Simulation summary

Experimentally, BiVO4 (phase not stated) has a refractive index of 2.45 (single crystal, at 670 nm, mean refractive index). At the r²SCAN level, tetragonal scheelite BiVO4 (I41/a) shows a lowest optical phonon at the zone centre (negative if imaginary) of 55.46 cm⁻¹, a mean electronic relative permittivity of 6.456, a long-wavelength refractive index (mean over directions) of 2.541 and a birefringence (extraordinary less ordinary index) of -0.200.
According to GGA-PBEsol, ordered Sc0.5In0.5N (Pmmn, orthorhombic) (under 4 GPa pressure) has a lowest optical phonon at the zone centre (negative if imaginary) of 117.7 cm⁻¹, a mean lattice thermal conductivity at 300 K of 13.91 W/(m K) and a mean lattice thermal conductivity at 300 K with a single isotope of each element of 13.92 W/(m K).